DFT results

a Σ11(113) grain boundary in Cu with O for its roomy atom, in a 4-fold cell by r2SCAN (on a learned potential's structure, mesh ang: 32) -> mean segregation energy ΔE_seg per point defect -0.0600 eV
Σ5(310) GB in Mo with S substituted at the expanded site (3× supercell) by r2SCAN -> mean segregation energy ΔE_seg per point defect -1.68 eV, E_GB 1.26 J m-2, grain boundary expansion 0.532 Å, specific grain boundary resistance 0.858 fΩ m²